| Compound | Case | Theory | Remark | Distance between the film's outermost cation plane and the first electrode plane [Å] | Vertical buckling in the electrode's terminating layer at the interface [Å] | Electrode Bader charge (half nearest the interface) [e/nm²] | Mean N Bader charge (outermost N sites of the film) [e] | Signed distance from the film's outermost cation plane to its outermost nitrogen atom (outward positive) [Å] |
|---|---|---|---|---|---|---|---|---|
| Pt(111)/w-Al0.67Sc0.33N(0001)/Pt(111) capacitor in short circuit | 8 cation planes thick, ordered alloy with zigzag chains of the rarer cation, fcc Pt strained to fit the film, abrupt single-domain model, with Ga in place of all the outermost cations at its top interface, polarized away from the top interface, at the interface that the polarization points toward | r²SCAN+rVV10 | not checked against measurements | 2.42 | 0.07 | -5.39 | -2.19 | -0.47 |